Computed values

## oxygen vacancy with 2 neighboring O replaced by 2 N near the interface between amorphous SiO₂ and amorphous InGaZnO₄ (model 2), 1.3 Å into the amorphous InGaZnO4 from interface 2
HSE results
remark: one site in one model; the defect moves or rebonds away from this site
spin-only total magnetic moment of the supercell, charge state +4: 2 Bohr magnetons
max. Hirshfeld spin per atom (N, q = +4): 0.91 Bohr magnetons